DFT results

Calculations on the gas-phase reaction Sr(acnac)2 → Sr(acnac) + acnac (acnac: 4-methylamino-3-penten-2-onato) with PBE0-D3(BJ) yield a Sr-N bond distance to the departing ligand in the reactant complex of 2.500 angstrom, a Sr-O bond distance to the departing ligand in the reactant complex of 2.347 angstrom, an overall Wiberg-Mayer bond order between the leaving ligand and the rest of the complex of 0.31, a QTAIM charge of the leaving ligand in the reactant of -0.83 e and a vertical electronic dissociation energy (unrelaxed fragments) of 484 kJ mol⁻¹.